Q: What does r2SCAN + spin-orbit coupling + Boltzmann transport give for LaCu2Si2 (space group I4/mmm) (remark: the same calculation in r2SCAN missed its lab check)?
A: The phonon-limited electrical resistivity along a at 673 K is 31.4 uOhm cm, the phonon-limited electrical resistivity along c at 673 K is 29.5 uOhm cm and the ρ_ph,avg at 673 K (average over directions) is 30.7 uOhm cm.